Simulation summary

Within RPBE, Mn on the Al site at the CSL interface between Al-terminated θ-CuAl2(001) and TiN(001) (one impurity atom per 0.72 nm², near-coincidence match of 1:4 surface cells, in-plane rotation 0°, misfit accommodated by straining TiN 0.3% and 0.3%) (remark: the same calculation in r2SCAN missed its lab check; an idealized interface, with no sites tried inside the TiN) is found to have a Rice-Wang change in the work of separation per solute atom (negative if embrittling) (solute on the TiN fracture surface) of 2.68 eV.